formula, symmetry, method, remark, total magnetic moment per atom [Bohr magnetons per atom]
LiNdTi2O6, Pmc21, HSE06, 4f moments left out, 0.00
Ba2Cd2O11P2Te, P21/c, r²SCAN, -, 0.00
TbAgAs2 (terbium silver arsenide), Pnma, r2SCAN+rVV10, 4f moments left out, 0.00
Ru2SiB2, Cmmm, r²SCAN, -, 0.00